DFT results

Crystal; Space group; System; Method; Remark; Result
InCuO; Aem2, No. 39; -; MACE-MPA-0 (machine-learned potential); -; lowest optical phonon at the zone centre (negative if imaginary) -41.16 cm⁻¹
Ni2PI; R-3m, No. 166; -; DFT-PBEsol; -; "density of states within about 0.2 eV of the Fermi level 0.669 states/eV per atom; mean Fermi velocity 3.895 10⁵ m/s"
TiS2; -; freestanding sheet; DFT-PBEsol; -; work function 5.80 eV
Ni3Cu5; P2/m, No. 10; under biaxial strain of -1.5% in the (010) plane; DFT-PBE; -; volume 11.3 Å³/atom
Mg4SiGe; R-3m, No. 166; under biaxial strain of +1.6% in the (0001) plane; PBE0@PBE; -; computed smallest direct gap 1.844 eV
CsCl-type InY; -; in the MgY lattice; optB88-vdW; without LO-TO splitting; top optical phonon 114 cm-1
SnSi3; R3m; +0.75% biaxial strain in the (0001) plane; GFN1-xTB (tight binding); -; volume 24.6 Å³/atom
SiGe2N4; R3m; -; DFT-PBEsol; -; "density 5.796 g/cm³; mean distance to the nearest neighbour 1.867 Å; lattice constant a 5.709 Å; lattice constant c 13.97 Å; mean distance from the Si site to its first shell of neighbours 1.876 Å"